Formula; Space group; Method; DMC cohesive energy [eV atom⁻¹]
MgBeSi2P4; I-4; diffusion Monte Carlo on cohesion (with LDA's fixed nodes); 3.89
lithium metaplumbate; C2/c; diffusion Monte Carlo on cohesion (with LDA's fixed nodes); 4.06